DFT results

beta-Si3N4 (P63/m), Sb on N's site, on the N site with 3 Si neighbours at a mean 1.74 Å, net spin 1 μB at charge -3 and 0 μB at charge -4 by r²SCAN (remark: it has rearranged away from the named sites; one charge is never the lowest (negative U); an unsure charge correction; this method missed its lab check) → (4-/3-) transition level above the valence band 4.46 eV, (4-/3-) transition level below the conduction band 0.52 eV
alpha-quartz SiO2 (P3221), interstitial O next to interstitial O, in its lowest form at each charge by HSEsol (remark: not checked against measurements) → (-/0) acceptor level above the valence band 4.19 eV
monoclinic hafnium dioxide (No. 14), Hf self-interstitial, lowest-energy configuration for each charge state by HSE (remark: not checked against measurements) → (2+/3+) triple donor level above the valence band 3.96 eV, ∂(ε(+3/+2) − E_VBM)/∂P -21 meV/GPa, linear pressure coefficient of E_CBM − ε(+3/+2) 21 meV/GPa
P-for-N substitution in a suspended h-BN monolayer by dielectric-dependent range-separated hybrid r²SCAN (remark: the electrons may not be bound; such values missed their lab check) → (-/0) acceptor level above the valence band 7.28 eV, absolute (0/-1) transition level (vacuum level = 0) -0.56 eV
diamond-cubic Ge (Fd-3m), C on Ge's site next to a vacancy of Ge, net spin 1 μB at charge -1 and 2 μB at charge -2 by HSE (remark: the spin is unsure; depends on the cell's size) → (2-/-) double acceptor level above the valence band 0.43 eV, (2-/-) double acceptor level below the conduction band 0.36 eV
α-Al2O3 (R-3c), interstitial As by r²SCAN with HSE06 band edges (remark: a lower state may be missing; the guest may have taken a host atom's site; the host's gap may be too narrow) → (3-/-) transition level above the valence band 6.08 eV, (3-/-) transition level below the conduction band 2.03 eV
Si (silicon), N interstitial, μ_tot(q = +1) = 0 μB, μ_tot(q = 0) = 1 μB by r²SCAN (remark: this method missed its lab check) → (0/+) donor level above the valence band 0.23 eV, (0/+) donor level below the conduction band 0.54 eV; vs observed: Si (Fd-3m): defect level below the conduction band 0.142 eV (for N, donor, implanted at 625 C, possibly interstitial N), defect level below the conduction band 0.142 eV (for N, donor, ion implanted at 625 C, possibly interstitial N)
diamond (carbon), Pd at a substitutional site by G₀W₀@r²SCAN + r²SCAN relaxation energies (remark: less sure for a partly filled d or f shell; an unsure finite-size correction; the host's gap may be too narrow; not converged with the cell's size; not checked against measurements) → (+/2+) double donor level above the valence band 1.24 eV
CuAu-I GaAlAs₂, Hf substituting for Al, chemically ordered alloy by r²SCAN with HSE06 band edges (remark: spin-orbit coupling matters here, and is left out; less sure for a partly filled d or f shell; this method missed its lab check) → (0/+) donor level above the valence band 1.44 eV, (0/+) donor level below the conduction band 0.40 eV
MgO (magnesia), Al substituting for Mg by r²SCAN with HSE06 band edges + a hydrogenic model with r²SCAN's band mass (remark: the host's gap may be too narrow; this method missed its lab check) → (0/+) donor level above the valence band 6.49 eV, (0/+) donor level below the conduction band 0.05 eV
C interstitial embedded within the layer of free-standing monolayer InSe by HSE (remark: the same atoms are lower as another defect; such values missed their lab check) → (0/+) donor level above the valence band 0.82 eV, (0/+) donor level below the conduction band 1.45 eV, absolute (+1/0) transition level (vacuum level = 0) -5.61 eV, (-/0) acceptor level above the valence band 1.81 eV, (-/0) acceptor level below the conduction band 0.45 eV, absolute (0/-1) transition level (vacuum level = 0) -4.62 eV
interstitial Sr atom in fluorinated silicate glass (SiOF) containing 7% F, ground-state site in each structural model, averaged over models by HSE06 on r²SCAN geometries (remark: not checked against measurements; the glass is a bond-switching model) → (0/2+) transition level above the valence band 5.07 eV
InP (indium(III) phosphide), Pt interstitial by G₀W₀@r²SCAN + r²SCAN+rVV10 relaxation energies (remark: a lower state may be missing; spin-orbit coupling matters here, and is left out; less sure for a partly filled d or f shell; a charge may not be stable; not converged with the cell's size; not checked against measurements) → (+/2+) double donor level above the valence band 0.02 eV
ZrO₂ (zirconium oxide) (No. 29), Ti substituting for Zr by DD-RSH-CAM (remark: less sure for a partly filled d or f shell; this method missed its lab check) → (-/0) acceptor level above the valence band 4.14 eV, (-/0) acceptor level below the conduction band 2.33 eV, (2-/-) double acceptor level above the valence band 5.57 eV, (2-/-) double acceptor level below the conduction band 0.90 eV
3C-silicon carbide, Al substituting for C by r²SCAN with HSE06 band edges (remark: an unsure finite-size correction; a charge may not be stable; this method missed its lab check) → (2+/3+) triple donor level above the valence band 0.80 eV, (2+/3+) triple donor level below the conduction band 1.43 eV
S_i within the layer of freestanding monolayer MoS₂ (2H phase) under a biaxial tensile strain of 4% by r²SCAN+rVV10 (remark: the same atoms are lower as another defect; such values missed their lab check) → (0/+) donor level above the valence band -0.04 eV, (0/+) donor level below the conduction band 0.92 eV, absolute (+1/0) transition level (vacuum level = 0) -5.94 eV
InGaZnO4 (P2/m), interstitial O, with its cations ordered, in its lowest form at each charge by DD-r²SCAN (remark: not checked against measurements) → (2-/0) transition level above the valence band 3.29 eV, ∂(ε(0/-2) − E_VBM)/∂P -14 meV/GPa, linear pressure coefficient of E_CBM − ε(0/-2) 37 meV/GPa
W-substitutional Ti in freestanding ML 2H-WS₂ by r²SCAN+rVV10 + SOC (remark: depends on the cell's size; such values missed their lab check) → (0/+) donor level above the valence band -0.20 eV, (0/+) donor level below the conduction band 1.91 eV, absolute (+1/0) transition level (vacuum level = 0) -5.93 eV
wurtzite cadmium(II) sulfide, H interstitial by HSE (remark: a charge may not be stable) → (-/+) transition level above the valence band 2.16 eV, (-/+) transition level below the conduction band 0.07 eV
Bi adatom on freestanding monolayer 1T-ZrSe₂ by r²SCAN+rVV10 + SOC (remark: such values missed their lab check) → (+/2+) double donor level above the valence band -0.05 eV, (+/2+) double donor level below the conduction band 0.74 eV, absolute (+2/+1) transition level (vacuum level = 0) -5.88 eV, (0/+) donor level above the valence band 0.41 eV, (0/+) donor level below the conduction band 0.28 eV, absolute (+1/0) transition level (vacuum level = 0) -5.42 eV
GaAl7N8 (Cm), interstitial B, an ordered alloy by DD-RSH-CAM (remark: a lower state may be missing; a charge may not be stable; this method missed its lab check) → (2-/-) double acceptor level above the valence band 5.89 eV, (2-/-) double acceptor level below the conduction band 0.09 eV
zinc-blende SiGe (F-43m), Re on Si's site, an ordered alloy, net spin 1 μB at charge 0 and 0 μB at charge -1 by HISS (remark: this method missed its lab check) → (-/0) acceptor level above the valence band 0.69 eV, (-/0) acceptor level below the conduction band 0.66 eV
MgAl2O4 spinel (Fd-3m), Fe on Mg's site by DD-RSH-CAM (remark: less sure for a partly filled d or f shell; the carriers may be the host's own; a charge may not be stable; the host's gap may be too wide; this method missed its lab check) → (2+/4+) transition level above the valence band 0.51 eV, (2+/4+) transition level below the conduction band 8.73 eV, (+/2+) double donor level above the valence band 0.74 eV, (+/2+) double donor level below the conduction band 8.50 eV
bixbyite In2O3 (Ia-3), S on O's site by HSE (remark: the host's gap may be too narrow) → (2+/4+) transition level above the valence band 1.15 eV, (2+/4+) transition level below the conduction band 1.45 eV, (0/2+) transition level above the valence band 1.54 eV, (0/2+) transition level below the conduction band 1.06 eV